When Be$_2$InSi$_2$N$_5$ (space group Pna2$_1$) is calculated with DFT (r2SCAN), the computed smallest direct gap is 4.03 eV.